First-principles data

PBEsol gives Sb2Y (#129) a stiffness matrix element C33 of 112.7 GPa, a stiffness matrix element C44 of 3.27 GPa and a ν_H of 0.382.
MACE-MPA-0 (machine-learned potential) gives Ag2Cu3Ru (#156) a Hill shear modulus of 44.46 GPa, a Young's modulus (Voigt–Reuss–Hill average) of 119.4 GPa, a stiffness matrix element C11 of 207.7 GPa, a stiffness matrix element C12 of 119.0 GPa, a stiffness matrix element C13 of 73.19 GPa and a stiffness matrix element C33 of 197.6 GPa.
PBEsol predicts that C15 Cr2Nb (#227) (+1% strain applied along the [110] axis) has a N(E) within ~0.2 eV of E_F of 1.171 states/eV per atom, an E(ε) − E(0) of 0.659 meV per atom and a stress along the uniaxial loading direction (positive for tension) of 1.862 GPa.
rVV10 gives C18H4Br4N4S4 (#2) (under an applied pressure of 2 GPa) a calculated band gap E_g of 1.16 eV.
HSE06 gives InCrO2 (C2/m) (+1.5% biaxial strain in the (010) plane) a net magnetic moment μ of 0.00 μB/atom.
PET-OMat-S (machine-learned potential) gives CaPtSn (#198) a ΔE_f of -0.76 eV/atom.
SevenNet-l3i5 (machine-learned potential) gives Cl6CoTi (#148) a Hill shear modulus of 22.90 GPa, a Young's modulus (Voigt–Reuss–Hill average) of 48.38 GPa, a stiffness matrix element C11 of 38.66 GPa, a stiffness matrix element C12 of -7.32 GPa, a stiffness matrix element C13 of 13.94 GPa and a stiffness matrix element C33 of 68.03 GPa.
vdW-DF-cx predicts that As2BGa2P (#44) (+2% biaxial strain parallel to (001)) (remark: doubtful: the gap is so narrow that the bands may be inverted) has a conduction-band effective mass of 0.30 m_0.
r²SCAN gives platinum (#166) a unit-cell edge length a of 2.748 Å, a c of 21.15 Å, a volumetric mass density of 21.08 g cm⁻³ and a mean NN distance of 2.748 Å. As measured, Pt (fcc, Fm-3m) has a density of 21.44 g/cm³ (298 K).
r²SCAN gives KO3Ru (#14) (remark: doubtful) an orientationally averaged effective hole mass (harmonic average) of 5.452 m_0.
LDA gives AlCoPt (#12) a net magnetic moment μ of 0.32 μB/atom.
SevenNet-l3i5 (machine-learned potential) gives InSbSeZn (#160) a bulk modulus B_0 of 41 GPa.
mBEEF predicts that indium(III) sulfide (#9) (-3% strain applied along the [010] axis) has a calculated direct band gap of 2.374 eV. Experimentally, unstrained In2S3 (β, I41/amd) has a smallest direct gap of 2.03 eV (300 K, optical).
r2SCAN+SOC predicts that Cr2ScSi2 (#139) (remark: not the ground state; doubtful) has a net magnetic moment μ of 0.29 μB/atom.
MACE-MPA-0 (machine-learned potential) gives Al2Ba2S9SnSr (#164) a ΔE_f of -1.09 eV/atom.
r²SCAN predicts that BiGeNaTe3 (#156) (under uniaxial strain of +2% in the [0001] direction, other dimensions fixed) has an orientationally averaged effective hole mass (harmonic average) of 0.461 m_0, an E(ε) − E(0) of 1.705 meV per atom and a stress along the uniaxial loading direction (positive for tension) of 0.922 GPa.